Simulation summary

A dilute B solute on C's site in Ta2GaC MAX phase (space group P63/mmc) was studied in r2SCAN (remark: with a chemical potential of -1.09 eV for the replaced atom), where its heat of solution from its element equals -1.13 eV.
A dilute O solute on C's site in Ta3Al2C (space group P4132) was studied in r2SCAN (remark: with a chemical potential of -1.62 eV for the replaced atom), where its heat of solution from its element equals -3.70 eV.
Within r2SCAN, an isolated Ga solute atom in TiGeSi (space group C2/c, No. 15) (remark: it replaces Si; with a chemical potential of -0.27 eV for the replaced atom) is found to have a heat of solution from its element of -0.04 eV.
An isolated Ta solute atom in B20 cobalt monosilicide was studied in r2SCAN (remark: it replaces Si; with a chemical potential of -0.96 eV for the replaced atom), where its heat of solution from its element equals 0.55 eV.
An isolated Al solute atom in ω-titanium was studied in r2SCAN (remark: it replaces Ti), where its heat of solution from its element equals -0.88 eV, its heat of solution at saturation equals 0.30 eV and its change of volume equals -3.4 Å³ per solute atom.
A dilute Co solute in AlTi7N8 (space group Fm-3m) was studied in r2SCAN (remark: it replaces Al; with a chemical potential of -2.23 eV for the replaced atom), where its heat of solution from its element equals -0.20 eV.
An isolated Hf solute atom in CuAu-I-type platinum manganese was studied in r2SCAN (remark: it replaces Mn; with a chemical potential of -1.23 eV for the replaced atom), where its heat of solution from its element equals -1.62 eV.
Within r2SCAN, an isolated Ga solute atom in Pd3NiSi4 (space group P2_1/m, No. 11) (remark: it replaces Si; with a chemical potential of 0.0 eV for the replaced atom) is found to have a heat of solution from its element of -0.44 eV.
A dilute Mg_Sn center in α-tin monoxide was studied in r²SCAN+rVV10 (remark: with a chemical potential of 0.0 eV for the replaced atom), where its heat of solution from its element equals -2.13 eV.
Within r2SCAN, an isolated Al solute atom in W3Ta (space group Fm-3m, No. 225) (remark: it replaces W; with a chemical potential of -0.03 eV for the replaced atom) is found to have a heat of solution from its element of 0.45 eV.
An isolated Al solute atom in cubic Laves phase Co2Ti was studied in r2SCAN (remark: it replaces Ti; with a chemical potential of -0.82 eV for the replaced atom), where its heat of solution from its element equals -1.12 eV.
An isolated Si solute atom in Ga2Rh2Sr (space group Fddd, No. 70) was studied in r2SCAN (remark: it replaces Ga; with a chemical potential of -1.39 eV for the replaced atom), where its heat of solution from its element equals -1.98 eV.
An isolated Si solute atom in anti-ThCr2Si2-type BiLa2O2 was studied in r2SCAN (remark: it replaces Bi; with a chemical potential of -1.52 eV for the replaced atom), where its heat of solution from its element equals 0.37 eV.
Within r2SCAN, an isolated Ga solute atom in RhY2Si2 (space group C2/m, No. 12) (remark: it replaces Si; with a chemical potential of -1.41 eV for the replaced atom) is found to have a heat of solution from its element of -1.02 eV.
An isolated Si solute atom in In2Sc6O (space group Fm-3m, No. 225) was studied in r2SCAN (remark: it replaces In; with a chemical potential of -1.53 eV for the replaced atom), where its heat of solution from its element equals -1.46 eV.
An isolated P solute atom in PdCaSi (space group P2_1/c, No. 14) was studied in r2SCAN (remark: it replaces Si; with a chemical potential of -0.62 eV for the replaced atom), where its heat of solution from its element equals -1.27 eV.